Computed values

With r2SCAN, we obtain for Pd₂Pt₈Sb in C2/m an average Bader charge of Pd of 0.13 e, an average Bader charge of Pt of -0.17 e and an average Bader charge of Sb of 1.13 e.
With r2SCAN+rVV10, we obtain for La₄SiPTe₂ in P2/m an average Bader charge of La of 1.59 e, an average Bader charge of Si of -1.91 e, an average Bader charge of P of -1.82 e and an average Bader charge of Te of -1.32 e.
Calculations on CaAg5Al7 in Imm2 with r2SCAN yield an average Bader charge of Ca of 1.36 e, an average Bader charge of Ag of -1.16 e and an average Bader charge of Al of 0.64 e.
With r2SCAN, we obtain for HgCrO₄ (mercuric chromate) in Cmcm an average Bader charge of Hg of 1.29 e, an average Bader charge of Cr of 2.19 e and an average Bader charge of O of -0.87 e.
Calculations on MnFeRu₄Ga₂ in P4/mmm with r2SCAN yield an average Bader charge of Mn of 0.76 e, an average Bader charge of Fe of 0.60 e, an average Bader charge of Ru of -0.55 e and an average Bader charge of Ga of 0.42 e.
Calculations on SrMgRuGa₂ in P4/mmm with r2SCAN yield an average Bader charge of Sr of 1.35 e, an average Bader charge of Mg of 1.32 e, an average Bader charge of Ru of -2.18 e and an average Bader charge of Ga of -0.25 e.
With r2SCAN+U, we obtain for CaIn₂CrF₆ in Pmmn an average Bader charge of Ca of 1.68 e, an average Bader charge of In of 0.90 e, an average Bader charge of Cr of 1.59 e and an average Bader charge of F of -0.84 e.
Calculations on indium monotelluride-I with r2SCAN+rVV10 yield an average Bader charge of In of 0.67 e and an average Bader charge of Te of -0.67 e.
With r2SCAN+rVV10, we obtain for Cs₃SnPSe₇ in P-1 an average Bader charge of Cs of 0.81 e, an average Bader charge of Sn of 1.24 e, an average Bader charge of P of 0.55 e and an average Bader charge of Se of -0.60 e.
Calculations on mariinskite (beryllium chromite) with r2SCAN+U yield an average Bader charge of Be of 1.75 e, an average Bader charge of Cr of 1.88 e and an average Bader charge of O of -1.38 e.
With r2SCAN+rVV10, we obtain for K3As2Te4 in C2/c an average Bader charge of K of 0.81 e, an average Bader charge of As of 0.01 e and an average Bader charge of Te of -0.61 e.
Calculations on Sr₂In₂Sn in C2/m with r2SCAN yield an average Bader charge of Sr of 1.35 e, an average Bader charge of In of -0.80 e and an average Bader charge of Sn of -1.10 e.